formula & symmetry & functional & result \\
\hline
cubic TcLiF$_{6}$ & Fm$\bar{3}$m, #225 & DFT (r2SCAN) & calculated band gap 0.00 eV \\
hexagonal ZnGaTa$_{4}$C$_{2}$ & P$\bar{6}$m2, #187 & r²SCAN+D3(BJ)-ATM+SOC & formation energy from the elements -0.54 eV atom⁻¹ \\